DFT results

Calculations on In₂Ga₃P₄As (Imm2) with GGA-PBEsol yield a bulk modulus B_0 of 73 GPa.

Calculations on YScCu (P4/nmm) with MACE-MPA-0 (machine-learned potential) yield a bulk modulus B_0 of 70 GPa.

With MACE-MPA-0 (machine-learned potential), we obtain for Ca₂Pd₃Sb (R3̄m) a bulk modulus B_0 of 72 GPa.

With PET-OMAD-S (machine-learned potential), we obtain for Al₄As₃Sb (P4̄m2) a bulk modulus B_0 of 61 GPa.

Calculations on Na₂PtIBr₅ (P1) with HSE06+D3(BJ) yield a bulk modulus B_0 of 19 GPa.

Calculations on Cd₂Zn₂SeTe₃ (Cm) with GGA-PBEsol yield a bulk modulus B_0 of 48 GPa.

Calculations on MgScCu2 (Fm-3m) with HSEsol yield a bulk modulus B_0 of 85 GPa.

Calculations on Ga₂Al₂BAs₅ (R3m) with GFN1-xTB (tight binding) yield a bulk modulus B_0 of 74 GPa.

Calculations on CaTiAu₂Ge (I4̄m2) with GGA-PBEsol yield a bulk modulus B_0 of 97 GPa.

With GGA-PBEsol, we obtain for Ga4BAs5 (R3m) a bulk modulus B_0 of 77 GPa.

With EAM (force field), we obtain for TiCo4Pt (F-43m) a bulk modulus B_0 of 205 GPa.

With PET-OMAD-S (machine-learned potential), we obtain for Ir₂GeSb (Pmc2₁) a bulk modulus B_0 of 165 GPa.